First-principles data

PBEsol on rescaled r2SCAN geometries gives a free-standing 0.85 nm thick (01-12) film of Pt2Al3 (space group P-3m1) (12 atomic layers, 300 K, current along [2-1-10]) (remark: not checked against measurements) a conductance per unit width in the ballistic limit (Fermi energy shifted by -0.2 eV) of 5.58 G₀/nm, a conductance per unit width in the ballistic limit (Fermi energy shifted by -0.1 eV) of 5.85 G₀/nm, a conductance per unit width in the ballistic limit (Fermi energy shifted by +0.1 eV) of 5.61 G₀/nm and a conductance per unit width in the ballistic limit (Fermi energy shifted by +0.2 eV) of 4.61 G₀/nm.

r2SCAN+rVV10 gives a near-interface Si dangling bond with three C back-bonds at SiO2/4H-SiC(11-20) (0.8 Å into the 4H-SiC from interface 1, total charge 0, reaction: Si-H + H′2 → Si-H′ + HH′) (remark: one path at one site in one model; an end point may not be fully relaxed; the same calculation in HSE06 missed its lab check) an energy of the initial state with respect to a lone neutral passivated site and a free H2 molecule of -0.09 eV and an energy of the transition state with respect to a lone neutral passivated site and a free H2 molecule of 2.57 eV.